* Co2BiO6 in No. 162, (11-20) face, 9.7 Å slab: HSE06 hybrid DFT (remark: doubtful: it includes the strain energy of another functional's geometry) surface energy 0.90 J/m²
* Mg5Hf3 in P4/mmm, (110) surface, 4.4 Å film: r2SCAN meta-GGA surface energy 1.19 J/m²
* CdZn4Se4Te in I-4m2, (100) surface, 4.1 Å film: DFT (PBEsol) surface energy 0.31 J/m²
* FePt2Au in No. 166, (11-20) face, 8.3 Å slab: HSE12s (remark: doubtful: it includes the strain energy of another functional's geometry) surface energy 1.34 J/m²
* Pd8Cu2In in No. 12, (001) face, 11.8 Å slab: DFT (PBEsol) surface energy 1.97 J/m²
* IrRhCoCu in P3m1, (11-20) surface, 7.9 Å film: DFT (PBEsol) surface energy 2.74 J/m²
* SrCaGe in No. 216, (110) face, 13.0 Å slab: r2SCAN meta-GGA surface energy 0.69 J/m²
* TiNb3C3 in No. 160, (11-20) face, 4.6 Å slab: r2SCAN meta-GGA surface energy 3.16 J/m²
* Mg2PtPd3 in No. 65, (100) face, 8.0 Å slab: r2SCAN meta-GGA surface energy 1.58 J/m²
* CsEuS2 in No. 166, (11-20) face, 4.1 Å slab: PBEsol+SOC surface energy 0.45 J/m²
* La4Bi2AsN2 in No. 12, (010) face, 6.2 Å slab: DFT (PBEsol) surface energy 0.79 J/m²
* Cr4AlGeC2 in No. 187, (11-20) face, 4.3 Å slab: DFT (PBEsol) surface energy 2.67 J/m²
* Pb4SnS5 in No. 12, (100) face, 12.0 Å slab: r2SCAN+rVV10+SOC (remark: doubtful: it includes the strain energy of another functional's geometry) surface energy 0.46 J/m²
* BaCa2Mg in P4/mmm, (110) surface, 5.5 Å film: WC (remark: doubtful: it includes the strain energy of another functional's geometry) surface energy 0.46 J/m²
* Cu4Al in No. 87, (100) face, 8.6 Å slab: HSE06 hybrid DFT (remark: doubtful: it includes the strain energy of another functional's geometry) surface energy 1.60 J/m²
* AuAg3 in C2/m, (010) surface, 5.7 Å film: r2SCAN+D3(BJ) surface energy 1.44 J/m²
* Hf4InGaN2 in No. 187, (11-20) face, 4.8 Å slab: r2SCAN meta-GGA surface energy 1.88 J/m²
* MgAu2Ga in No. 194, (10-10) face, 11.4 Å slab: vdW-DF-cx (remark: doubtful: it includes the strain energy of another functional's geometry) surface energy 1.60 J/m²
* Ag3Sn4 in No. 12, (001) face, 5.5 Å slab: r2SCAN meta-GGA surface energy 0.55 J/m²
* Ti2Ni3Si4 in Cmce, (110) surface, 4.7 Å film: HSE06 hybrid DFT (remark: doubtful: it includes the strain energy of another functional's geometry) surface energy 2.02 J/m²
* Cd3HgSeTe3 in No. 8, (010) face, 11.3 Å slab: Stillinger-Weber (force field) surface energy 0.57 J/m²
* YNi4Ga2Al in No. 166, (11-20) face, 8.0 Å slab: HISS (remark: doubtful: it includes the strain energy of another functional's geometry) surface energy 1.68 J/m²
* Mg2GeSi2O8 in No. 12, (001) face, 7.6 Å slab: optB88-vdW (remark: doubtful: it includes the strain energy of another functional's geometry) surface energy 1.80 J/m²
* Ba2HfOS3 in Immm, (010) surface, 7.5 Å film: HSE06 hybrid DFT surface energy 0.70 J/m²
* MnFePdNi in No. 156, (11-20) face, 6.4 Å slab: SevenNet-0 (machine-learned potential) surface energy 1.51 J/m²
* CaMgS2 in No. 63, (001) face, 10.9 Å slab: rev-vdW-DF2 (remark: doubtful: it includes the strain energy of another functional's geometry) surface energy 0.48 J/m²
* HgP2 in No. 8, (11-20) face, 6.7 Å slab: r2SCAN+SOC (remark: doubtful: it includes the strain energy of another functional's geometry) surface energy 0.37 J/m²
* Hf3SiC in No. 63, (110) face, 6.5 Å slab: BEEF-vdW (remark: doubtful: it includes the strain energy of another functional's geometry) surface energy 2.52 J/m²
* Nb2ZnAl3 in P63/mmc, (10-10) surface, 4.4 Å film: optB88-vdW (remark: doubtful: it includes the strain energy of another functional's geometry) surface energy 1.90 J/m²
* CrAs2 in Cmc21, (010) surface, 22.7 Å film: DFT-LDA (remark: doubtful: it includes the strain energy of another functional's geometry) surface energy 1.25 J/m²
* ScCoCuIn in No. 216, (110) face, 6.6 Å slab: MACE-MPA-0 (machine-learned potential) surface energy 1.23 J/m²
* Cd2SeTe in Pmc21, (010) surface, 7.7 Å film: MACE-MPA-0 (machine-learned potential) surface energy 0.15 J/m²